DFT results

| Formula | Case | Theory | Remark | Result |
|---|---|---|---|---|
| a-InGaO (In:Ga = 2:1) | O atom (neighbours In at 2.10 Å (which has 6 O), In at 2.12 Å (5 O), In at 2.21 Å (6 O), Ga at 2.29 Å (5 O)), defect-free, melt-quenched sample 5, broadened by 1 eV, energy scale aligned to the experimental peak of ZnO | r2SCAN with half a core hole | not checked against measurements; a learned potential made the glass | O K-edge absorption cross section at the 1st of 4 peaks 1.30 Mb; O K-edge XAS intensity at the top of peak 2 of 4 (as a cross section) 0.78 Mb; O K-edge XANES peak cross-section (peak 3 of 4) 0.90 Mb; O K-edge absorption cross section at the 4th of 4 peaks 0.63 Mb |
| amorphous In-Zn oxide (In:Zn = 2:1) | O atom (neighbours Zn at 2.04 Å (which has 4 O), In at 2.14 Å (6 O), In at 2.15 Å (5 O), In at 2.17 Å (5 O)), defect-free, quenched sample 5, 1 eV broadening, energy scale calibrated to ZnO's measured peak | r2SCAN with a full core hole | not checked against measurements; a learned potential made the glass | O K-edge absorption cross section at the 1st of 3 peaks 0.89 Mb; O K-edge XAS intensity at the top of peak 2 of 3 (as a cross section) 0.77 Mb; O K-edge XANES peak cross-section (peak 3 of 3) 0.79 Mb |
| a-InZnO (In:Zn = 1:5) | O atom (neighbours Zn at 2.02 Å (which has 4 O), Zn at 2.06 Å (4 O), Zn at 2.07 Å (4 O), Zn at 2.11 Å (4 O), Zn at 2.16 Å (5 O)), defect-free, melt-quenched sample 5, broadened by 1 eV, energy scale aligned to the experimental peak of ZnO | r2SCAN with a full core hole | not checked against measurements; a learned potential made the glass | O K-edge absorption cross section at the 1st of 2 peaks 1.36 Mb; O K-edge XAS intensity at the top of peak 2 of 2 (as a cross section) 0.40 Mb |
| a-InGaO (In:Ga = 1:2) | O atom (neighbours Ga at 1.85 Å (which has 4 O), Ga at 1.89 Å (5 O), In at 2.28 Å (6 O)), defect-free, melt-quenched sample 1, broadened by 1 eV, energy scale aligned to the experimental peak of ZnO | LAK with a full core hole on r2SCAN geometries | not checked against measurements; a learned potential made the glass | O K-edge absorption cross section at the 1st of 2 peaks 1.08 Mb; O K-edge XAS intensity at the top of peak 2 of 2 (as a cross section) 0.84 Mb |
| amorphous In-Zn oxide (In:Zn = 5:1) | O atom (neighbours Zn at 1.99 Å (which has 4 O), In at 2.10 Å (5 O), In at 2.20 Å (5 O), In at 2.38 Å (5 O); 3.97 Å from the defect) at an O vacancy (charge +2; the missing O was bonded to 4 In; nearest metals In at 2.2 Å, In at 2.2 Å, In at 2.4 Å, In at 2.4 Å and In at 3.0 Å), 1 eV broadening, energy scale calibrated to ZnO's measured peak | r2SCAN with half a core hole | not checked against measurements; a learned potential made the glass | O K-edge absorption cross section at the 1st of 2 peaks 1.21 Mb; O K-edge XAS intensity at the top of peak 2 of 2 (as a cross section) 0.91 Mb |
| amorphous indium gallium zinc oxide with an atomic ratio of In:Ga:Zn = 2:2:1 | O atom (neighbours Ga at 1.86 Å (which has 4 O), In at 2.10 Å (5 O), In at 2.13 Å (6 O)), defect-free, melt-quenched sample 5, broadened by 1 eV, energy scale aligned to the experimental peak of ZnO | r2SCAN with a full core hole | not checked against measurements; a learned potential made the glass | O K-edge absorption cross section at the 1st of 3 peaks 0.83 Mb; O K-edge XAS intensity at the top of peak 2 of 3 (as a cross section) 0.84 Mb; O K-edge XANES peak cross-section (peak 3 of 3) 0.49 Mb |
| amorphous indium gallium zinc oxide with an atomic ratio of In:Ga:Zn = 1:2:1 | O atom (neighbours Ga at 1.82 Å (which has 4 O), Ga at 1.94 Å (5 O), In at 2.05 Å (5 O)), defect-free, melt-quenched sample 7, broadened by 1 eV, energy scale aligned to the experimental peak of ZnO | LAK with a full core hole on r2SCAN geometries | not checked against measurements; a learned potential made the glass | O K-edge absorption cross section at the 1st of 3 peaks 0.97 Mb; O K-edge XAS intensity at the top of peak 2 of 3 (as a cross section) 0.85 Mb; O K-edge XANES peak cross-section (peak 3 of 3) 0.54 Mb |
| amorphous In-Zn oxide (In:Zn = 1:1) | O atom (neighbours In at 2.12 Å (which has 6 O), In at 2.18 Å (6 O), In at 2.27 Å (6 O), In at 2.45 Å (6 O)), defect-free, quenched sample 5, 1 eV broadening, energy scale calibrated to ZnO's measured peak | r2SCAN with half a core hole | not checked against measurements; a learned potential made the glass | O K-edge absorption cross section at the 1st of 3 peaks 1.54 Mb; O K-edge XAS intensity at the top of peak 2 of 3 (as a cross section) 0.71 Mb; O K-edge XANES peak cross-section (peak 3 of 3) 0.85 Mb |
| amorphous indium gallium zinc oxide with an atomic ratio of In:Ga:Zn = 2:1:3 | mean spectrum of 8 random O atoms, defect-free, melt-quenched sample 6, broadened by 1 eV, energy scale aligned to the experimental peak of ZnO | LAK with a full core hole on r2SCAN geometries | not checked against measurements; a learned potential made the glass | O K-edge absorption cross section at the 1st of 2 peaks 0.96 Mb; O K-edge XAS intensity at the top of peak 2 of 2 (as a cross section) 0.75 Mb |
| a-InGaO (In:Ga = 3:1) | O atom (neighbours In at 2.13 Å (which has 6 O), In at 2.14 Å (6 O), In at 2.14 Å (6 O), In at 2.30 Å (6 O)), defect-free, melt-quenched sample 5, broadened by 1 eV, energy scale aligned to the experimental peak of ZnO | r2SCAN with a full core hole | not checked against measurements; a learned potential made the glass | O K-edge absorption cross section at the 1st of 2 peaks 1.20 Mb; O K-edge XAS intensity at the top of peak 2 of 2 (as a cross section) 0.89 Mb |
| amorphous Ga-Zn oxide (Ga:Zn = 1:5) | O atom (neighbours Ga at 1.85 Å (which has 5 O), Zn at 1.89 Å (4 O), Zn at 1.97 Å (4 O), Zn at 2.14 Å (4 O)), defect-free, quenched sample 6, 1 eV broadening, energy scale calibrated to ZnO's measured peak | r2SCAN with half a core hole | not checked against measurements; a learned potential made the glass | O K-edge absorption cross section at the 1st of 2 peaks 1.37 Mb; O K-edge XAS intensity at the top of peak 2 of 2 (as a cross section) 0.77 Mb |
| amorphous indium gallium zinc oxide with an atomic ratio of In:Ga:Zn = 1:3:2 | O atom (neighbours Ga at 1.94 Å (which has 4 O), Zn at 1.98 Å (4 O), Ga at 1.99 Å (6 O); 2.19 Å from the defect) at an O vacancy (charge 0; the missing O was bonded to 3 Ga; nearest metals Ga at 1.6 Å, Ga at 2.5 Å, Zn at 2.6 Å, Ga at 2.6 Å and Ga at 3.3 Å), spectral broadening 1 eV, measured ZnO peak used as the energy calibration standard | r2SCAN with a full core hole | not checked against measurements; a learned potential made the glass | O K-edge absorption cross section at the 1st of 3 peaks 1.15 Mb; O K-edge XAS intensity at the top of peak 2 of 3 (as a cross section) 0.78 Mb; O K-edge XANES peak cross-section (peak 3 of 3) 0.79 Mb |
| a-GaZnO (Ga:Zn = 1:2) | O atom (of a hydroxyl; neighbours Ga at 1.88 Å (which has 4 O), Zn at 1.98 Å (4 O); H at 1.037 Å; 1.04 Å from the defect) at interstitial H (charge +1; as a hydroxyl; nearest metals Ga at 2.3 Å, Zn at 2.4 Å, Ga at 2.4 Å, Ga at 2.6 Å and Zn at 2.7 Å), spectral broadening 1 eV, measured ZnO peak used as the energy calibration standard | r2SCAN with half a core hole | not checked against measurements; a learned potential made the glass | O K-edge absorption cross section at the 1st of 2 peaks 0.96 Mb; O K-edge XAS intensity at the top of peak 2 of 2 (as a cross section) 1.41 Mb |
| amorphous indium gallium zinc oxide with an atomic ratio of In:Ga:Zn = 2:3:1 | O atom (neighbours Ga at 1.94 Å (which has 6 O), Ga at 1.97 Å (5 O), In at 2.06 Å (5 O); 2.81 Å from the defect) at an O vacancy (charge 0; the missing O was bonded to 2 In and 1 Ga; nearest metals In at 2.2 Å, In at 2.3 Å, Ga at 2.9 Å, In at 3.0 Å and Zn at 3.4 Å), spectral broadening 1 eV, measured ZnO peak used as the energy calibration standard | r2SCAN with half a core hole | not checked against measurements; a learned potential made the glass; it may ionize in a larger cell | O K-edge absorption cross section at the 1st of 3 peaks 0.61 Mb; O K-edge XAS intensity at the top of peak 2 of 3 (as a cross section) 1.05 Mb; O K-edge XANES peak cross-section (peak 3 of 3) 1.05 Mb |
| a-InZnO (In:Zn = 1:3) | O atom (neighbours Zn at 1.95 Å (which has 4 O), Zn at 2.14 Å (5 O), In at 2.24 Å (5 O), In at 2.27 Å (6 O)), defect-free, melt-quenched sample 6, broadened by 1 eV, energy scale aligned to the experimental peak of ZnO | r2SCAN with a full core hole | not checked against measurements; a learned potential made the glass | O K-edge absorption cross section at the 1st of 4 peaks 0.91 Mb; O K-edge XAS intensity at the top of peak 2 of 4 (as a cross section) 0.93 Mb; O K-edge XANES peak cross-section (peak 3 of 4) 0.87 Mb; O K-edge absorption cross section at the 4th of 4 peaks 0.45 Mb |
| amorphous indium gallium zinc oxide with an atomic ratio of In:Ga:Zn = 2:1:1 | O atom (neighbours Ga at 1.83 Å (which has 4 O), Zn at 2.04 Å (4 O), In at 2.13 Å (5 O), Zn at 2.32 Å (4 O); 2.01 Å from the defect) at an O vacancy (charge +2; the missing O was bonded to 1 In, 1 Ga and 2 Zn; nearest metals Zn at 1.9 Å, In at 2.4 Å, Zn at 2.8 Å, Ga at 2.8 Å and Ga at 3.6 Å), spectral broadening 1 eV, measured ZnO peak used as the energy calibration standard | r2SCAN with a full core hole | not checked against measurements; a learned potential made the glass; includes a lasting rearrangement of the glass | height of the only peak in the O K-edge absorption cross-section 1.25 Mb |
| amorphous In-Ga-Zn oxide (In:Ga:Zn = 4:2:3) | O atom (neighbours In at 2.08 Å (which has 5 O), Zn at 2.17 Å (4 O), In at 2.17 Å (5 O), In at 2.23 Å (6 O); 2.51 Å from the defect) at an O vacancy (charge 0; the missing O was bonded to 1 In, 1 Ga and 2 Zn; nearest metals Ga at 1.5 Å, Zn at 1.7 Å, Zn at 2.1 Å, In at 2.4 Å and Zn at 3.4 Å), 1 eV broadening, energy scale calibrated to ZnO's measured peak | r2SCAN with a full core hole | not checked against measurements; a learned potential made the glass | O K-edge absorption cross section at the 1st of 4 peaks 1.18 Mb; O K-edge XAS intensity at the top of peak 2 of 4 (as a cross section) 0.56 Mb; O K-edge XANES peak cross-section (peak 3 of 4) 0.61 Mb; O K-edge absorption cross section at the 4th of 4 peaks 0.61 Mb |
| amorphous indium gallium zinc oxide with an atomic ratio of In:Ga:Zn = 3:2:1 | O atom (neighbours Zn at 1.90 Å (which has 4 O), In at 2.08 Å (5 O), In at 2.10 Å (6 O)), defect-free, melt-quenched sample 6, broadened by 1 eV, energy scale aligned to the experimental peak of ZnO | LAK with a full core hole on r2SCAN geometries | not checked against measurements; a learned potential made the glass | O K-edge absorption cross section at the 1st of 2 peaks 0.83 Mb; O K-edge XAS intensity at the top of peak 2 of 2 (as a cross section) 0.92 Mb |
| a-InGaO (In:Ga = 1:5) | O atom (neighbours Ga at 1.84 Å (which has 5 O), Ga at 1.98 Å (5 O), In at 2.07 Å (6 O)), defect-free, melt-quenched sample 1, broadened by 1 eV, energy scale aligned to the experimental peak of ZnO | r2SCAN with half a core hole | not checked against measurements; a learned potential made the glass | O K-edge absorption cross section at the 1st of 3 peaks 1.05 Mb; O K-edge XAS intensity at the top of peak 2 of 3 (as a cross section) 0.97 Mb; O K-edge XANES peak cross-section (peak 3 of 3) 0.95 Mb |
| a-GaZnO (Ga:Zn = 5:1) | mean spectrum of 64 random O atoms, free of defects, 1 eV spectral broadening, measured ZnO peak used as the energy calibration standard | r2SCAN with a full core hole | not checked against measurements; a learned potential made the glass | height of the only peak in the O K-edge absorption cross-section 1.08 Mb |
| reduced-density amorphous InGaZnO4 (ρ = 5.53 g cm⁻³) | O atom (neighbours Ga at 1.86 Å (which has 4 O), Zn at 1.86 Å (4 O), Ga at 1.90 Å (4 O)), defect-free, melt-quenched sample 6, broadened by 1 eV, energy scale aligned to the experimental peak of ZnO | LAK with a full core hole on r2SCAN geometries | not checked against measurements; a learned potential made the glass | O K-edge absorption cross section at the 1st of 3 peaks 0.84 Mb; O K-edge XAS intensity at the top of peak 2 of 3 (as a cross section) 1.22 Mb; O K-edge XANES peak cross-section (peak 3 of 3) 0.37 Mb |
| amorphous indium gallium zinc oxide with an atomic ratio of In:Ga:Zn = 2:1:2 | O atom (of a hydroxyl; neighbours Zn at 2.03 Å (which has 5 O), Zn at 2.20 Å (4 O), In at 2.28 Å (5 O); H at 0.968 Å; 0.97 Å from the defect) at interstitial H (charge +1; as a hydroxyl; nearest metals Zn at 2.5 Å, Zn at 2.6 Å, In at 2.8 Å, In at 2.8 Å and In at 3.2 Å), spectral broadening 1 eV, measured ZnO peak used as the energy calibration standard | r2SCAN with half a core hole | not checked against measurements; a learned potential made the glass; includes a lasting rearrangement of the glass | O K-edge absorption cross section at the 1st of 3 peaks 1.01 Mb; O K-edge XAS intensity at the top of peak 2 of 3 (as a cross section) 1.09 Mb; O K-edge XANES peak cross-section (peak 3 of 3) 0.56 Mb |
| amorphous indium gallium zinc oxide with an atomic ratio of In:Ga:Zn = 4:1:1 | O atom (neighbours Ga at 1.88 Å (which has 4 O), Zn at 1.98 Å (4 O), In at 2.12 Å (6 O)), defect-free, melt-quenched sample 7, broadened by 1 eV, energy scale aligned to the experimental peak of ZnO | r2SCAN with a full core hole | not checked against measurements; a learned potential made the glass | O K-edge absorption cross section at the 1st of 3 peaks 0.99 Mb; O K-edge XAS intensity at the top of peak 2 of 3 (as a cross section) 1.02 Mb; O K-edge XANES peak cross-section (peak 3 of 3) 0.42 Mb |
| amorphous In-Ga-Zn oxide (In:Ga:Zn = 3:1:2) | O atom (neighbours Ga at 1.81 Å (which has 4 O), In at 2.07 Å (6 O), In at 2.14 Å (6 O)), defect-free, quenched sample 6, 1 eV broadening, energy scale calibrated to ZnO's measured peak | r2SCAN with a full core hole | not checked against measurements; a learned potential made the glass | O K-edge absorption cross section at the 1st of 3 peaks 0.80 Mb; O K-edge XAS intensity at the top of peak 2 of 3 (as a cross section) 0.99 Mb; O K-edge XANES peak cross-section (peak 3 of 3) 0.78 Mb |
| amorphous indium gallium zinc oxide with an atomic ratio of In:Ga:Zn = 1:4:1 | O atom (neighbours Ga at 1.87 Å (which has 4 O), Ga at 1.90 Å (5 O), Zn at 2.00 Å (4 O)), defect-free, melt-quenched sample 4, broadened by 1 eV, energy scale aligned to the experimental peak of ZnO | r2SCAN with a full core hole | not checked against measurements; a learned potential made the glass | O K-edge absorption cross section at the 1st of 3 peaks 1.15 Mb; O K-edge XAS intensity at the top of peak 2 of 3 (as a cross section) 1.03 Mb; O K-edge XANES peak cross-section (peak 3 of 3) 0.38 Mb |
| a-GaZnO (Ga:Zn = 2:1) | O atom (neighbours Ga at 1.83 Å (which has 5 O), Zn at 1.84 Å (4 O), Zn at 1.97 Å (4 O)), defect-free quenched model 8 in its rearranged, lower-energy state, convolved with a 1 eV broadening function, energy axis calibrated on the observed ZnO peak | r2SCAN with a full core hole | not checked against measurements; a learned potential made the glass | O K-edge absorption cross section at the 1st of 3 peaks 0.93 Mb; O K-edge XAS intensity at the top of peak 2 of 3 (as a cross section) 1.01 Mb; O K-edge XANES peak cross-section (peak 3 of 3) 0.49 Mb |